Calculations on an O atom (of a hydroxyl; neighbours Ga at 1.89 Å (which has 4 O), Zn at 2.06 Å (4 O); H at 0.965 Å; 0.97 Å from the defect) at interstitial H (charge +1; as a hydroxyl; nearest metals Ga at 2.4 Å, Zn at 2.6 Å, Zn at 2.7 Å, Zn at 2.8 Å and Ga at 3.2 Å) in amorphous In-Ga-Zn-O (In:Ga:Zn = 1:3:6) with HSE06 ΔSCF on r²SCAN geometries (remark: a learned potential made the glass; without the cell's charged background, about 0.2 eV higher per unit of positive charge) yield an EB(O 1s) − ⟨EB(O 1s, defect-free film)⟩ of 1.83 eV. With r²SCAN ΔSCF, we obtain for Mg on Si's site next to interstitial O in beta-Si3N4 (P63/m) (charge -2, atom: O with 1 N at 1.51 Å and 1 Mg at 2.04 Å, part of the defect) (remark: such values missed their lab check) an O 1s core-level binding energy shift relative to substitutional O on the N site in charge state +1 of -4.82 eV, an O 1s initial-state CLS vs. O_N (q = +1) of -4.58 eV and a final-state contribution to the O 1s core-level shift relative to O on the N site in charge state +1 of -0.24 eV. With r²SCAN ΔSCF, we obtain for the H_i–O_i pair in β-gallium oxide (charge +1, on the O site with 3 Ga at 1.84 to 1.94 Å, atom: O with 1 H at 1.02 Å, 3 Ga at 1.95 to 2.11 Å and 1 O at 2.39 Å, 1.0 Å from the defect) (remark: such values missed their lab check) an O 1s core-level shift relative to the same site in the perfect crystal of 2.06 eV, an O 1s BE shift referenced to the mean over O sites in the pristine host of 1.83 eV, an initial-state term of ΔEB(O 1s) (defective minus perfect crystal, same site) of 1.75 eV and a final-state relaxation contribution to the O 1s BE shift from the perfect-lattice value at the same site of 0.31 eV. Calculations on an O atom (bonded to C, and to Si of the surface) of intact adsorbed CF3COOH on bare Si(100) slab with p(2×2) dimer buckling (at a coverage of 0.85/nm²) with r²SCAN ΔSCF on r²SCAN+rVV10 geometries (remark: not checked against measurements; at best metastable, as a reacted form is lower) yield an O 1s core-level shift with respect to C-bound O in gaseous CF3COOH of -2.90 eV, an initial-state part of BE(O 1s) − BE(1s of C-bonded O in CF3COOH gas) of 0.01 eV and a final-state term of ΔBE(O 1s) vs. gas-phase CF3COOH (reference O bonded to C) of -2.91 eV. With r²SCAN ΔSCF, we obtain for the Si_Zn–V_Zn pair in zinc oxide (ZnO) (charge 0, atom: O with 1 Si at 1.67 Å and 3 Zn at 2.10 to 2.19 Å, 1.7 Å from the defect) (remark: such values missed their lab check) an O 1s core-electron binding energy shift (ΔCEBE) relative to the pristine lattice of 1.35 eV, an O 1s initial-state CLS vs. defect-free bulk of 0.98 eV and a screening contribution to the O 1s binding-energy shift with respect to the pristine crystal of 0.37 eV. With HSE06 ΔSCF on r²SCAN geometries, we obtain for an O atom (neighbours Zn at 1.89 Å (which has 3 O), Zn at 1.94 Å (3 O), Zn at 1.99 Å (4 O), In at 2.23 Å (6 O); 3.45 Å from the defect) at an O vacancy (charge +2; the missing O was bonded to 4 Zn; nearest metals Zn at 2.1 Å, Zn at 2.5 Å, Zn at 2.6 Å, Zn at 2.7 Å and Zn at 3.7 Å) in amorphous In-Zn oxide (In:Zn = 1:5) (remark: not checked against measurements; a learned potential made the glass; includes a lasting rearrangement of the glass; without the cell's charged background, about 0.2 eV higher per unit of positive charge) an EB(O 1s) − ⟨EB(O 1s, defect-free film)⟩ of 0.72 eV. With LAK ΔSCF on r²SCAN geometries, we obtain for an O atom (neighbours Zn at 1.98 Å (which has 5 O), Zn at 2.06 Å (4 O), In at 2.13 Å (5 O), In at 2.17 Å (6 O)) in amorphous In-Ga-Zn oxide (In:Ga:Zn = 5:1:3) (defect-free, quenched sample 1) (remark: not checked against measurements; a learned potential made the glass) an EB(O 1s) − ⟨EB(O 1s, defect-free film)⟩ of 0.41 eV. Calculations on an O atom (neighbours Ga at 1.84 Å (which has 4 O), Ga at 1.92 Å (4 O), In at 2.09 Å (5 O); 2.4 Å from the defect) at an O vacancy (charge +2; the missing O was bonded to 2 In and 1 Ga; nearest metals In at 2.2 Å, In at 2.2 Å, Ga at 2.3 Å, Ga at 3.5 Å and Ga at 3.5 Å) in amorphous In-Ga-O with In:Ga = 1:1 with r²SCAN ΔSCF (remark: not checked against measurements; a learned potential made the glass; without the cell's charged background, about 0.2 eV higher per unit of positive charge) yield an EB(O 1s) − ⟨EB(O 1s, defect-free film)⟩ of 1.06 eV.